DFT results

According to optB86b-vdW on r²SCAN geometries, copper impurity atoms dissolved in W2C (P-31m) (rich limits set by the pure elements or spontaneous vacancies, ignoring other compounds) (remark: the same calculation in r2SCAN missed its lab check) has an equilibrium activation energy for diffusion by the W vacancy mechanism, relative to its most stable site (W-rich limit) of 4.29 eV and an activation energy for W-vacancy-mediated diffusion at equilibrium under C-rich conditions, referenced to the most stable site of 4.21 eV.
According to optB86b-vdW on r²SCAN geometries, dissolved Au in WSi2 (I4/mmm) (rich limits set by the pure elements or spontaneous vacancies, ignoring other compounds) (remark: the same calculation in r2SCAN missed its lab check; may not be converged with the cell's size; this route is in doubt) has an equilibrium activation energy for diffusion by the W vacancy mechanism, relative to its most stable site (W-rich limit) of 10.70 eV, an activation energy for Si-vacancy-mediated diffusion at equilibrium under W-rich conditions, referenced to the most stable site of 2.26 eV, an activation energy for W-vacancy-mediated diffusion at equilibrium under Si-rich conditions, referenced to the most stable site of 8.40 eV and an equilibrium activation energy for diffusion by the Si vacancy mechanism, relative to its most stable site (Si-rich limit) of 2.72 eV.